DFT results

monoclinic H5 Sc1 Sr1 in C2/c, #15 / HSE06 / calculated band gap 2.57 eV
tetragonal Ru4 Sc5 Zr1 in P4/mmm, #123 / r2SCAN / calculated band gap 0.00 eV
Li3Ca2TaS6 in C2/m / HSE06 / calculated band gap 2.25 eV
orthorhombic K1 Nb5 O13 in Pbcm, #57 / HSE06 / calculated band gap 3.98 eV
monoclinic Ag8 S2 Se1 in C2/m, #12 / HSE06 / calculated band gap 0.00 eV
Fr4VS4 in P42/nmc / HSE06 / calculated band gap 1.83 eV
tetragonal Ac1 As1 H1 Li1 in P4/nmm, #129 / HSE06 / calculated band gap 0.97 eV
hexagonal Br9 Rb3 V2 in P63/mmc, #194 / HSE06 / calculated band gap 2.14 eV
cubic Pd1 Pt7 in Fm-3m, #225 / HSE06 / calculated band gap 0.00 eV
orthorhombic Ca2 Pt2 Sn1 in Immm, #71 / HSE06 / calculated band gap 0.00 eV
orthorhombic Mo1 Ru3 in Imm2, #44 / HSE06 / calculated band gap 0.00 eV
monoclinic Ge1 Ni1 Se3 in C2/m, #12 / HSE06 / calculated band gap 1.79 eV
orthorhombic Ag1 Ba1 Gd1 S2 Se1 in Cmcm, #63 / HSE06 / calculated band gap 2.35 eV
monoclinic H2 K1 O2 P1 in C2/c, #15 / HSE06 / calculated band gap 6.73 eV
MnTiN2 in Pnma / HSE06 / calculated band gap 0.00 eV
Co3Pa(BO3)4 in C2 / HSE06 / calculated band gap 2.01 eV
orthorhombic Fe1 Se4 Ta1 in Pmn21, #31 / HSE06 / calculated band gap 0.00 eV
orthorhombic I1 S1 Sb1 in Pnma, #62 / HSE06 / calculated band gap 2.07 eV [measured: optical gap = 1.95 eV (paraelectric, 300 K, optical absorption edge)]
Ba2Eu(AsO4)2 in R-3m / HSE06 / calculated band gap 2.60 eV
monoclinic Br6 Co1 Zr1 in C2/c, #15 / HSE06 / calculated band gap 3.50 eV
monoclinic Ir2 O12 Sr6 Zn1 in C2/m, #12 / r2SCAN / calculated band gap 0.12 eV
orthorhombic Cd3 Hg1 Se4 in Pmn21, #31 / HSE06 / calculated band gap 1.14 eV
monoclinic Ba2 Bi1 O4 in C2, #5 / HSE06 / calculated band gap 0.68 eV
tetragonal Li1 Sc1 Tl2 in P4/mmm, #123 / r2SCAN / calculated band gap 0.00 eV